{"formula": "ordered PbHf0.5Zr0.5O3", "sg": "No. 160", "xc": "GGA-PBE", "theoretical widest gap near the Fermi level [eV]": 3.103, "theoretical gap between filled and empty levels [eV]": 3.103}
{"formula": "SnSi4C3Ge2", "sg": "P3m1", "case": "neutral Ge vacancy (3-fold site), 30-atom cell, from the pure elements", "xc": "PET-OMAD-S (machine-learned potential)", "defect formation energy [eV]": -0.58}